## Ge4SSe2Te (space group Pm), Pm order with 22% unlike pairs
DFT-LDA results
remark: doubtful: it includes the strain energy of another functional's geometry
energy difference ΔE with respect to the Pm arrangement having 44% dissimilar-atom pairs: -2.522 meV atom⁻¹

## GaAlP2 (space group Pmm2)
DFT (PBEsol) results
energy difference ΔE with respect to the Pm arrangement having 44% dissimilar-atom pairs: 1.199 meV atom⁻¹

## Al2SbBi (space group Pm), Pm ordered phase, 56% dissimilar pairs
SCAN results
remark: doubtful: it includes the strain energy of another functional's geometry
energy difference ΔE with respect to the Pm arrangement having 44% dissimilar-atom pairs: -0.967 meV atom⁻¹

## In2PAs (space group Pm)
GFN1-xTB (tight binding) results
energy difference ΔE with respect to the Pm arrangement having 44% dissimilar-atom pairs: -5.684 meV atom⁻¹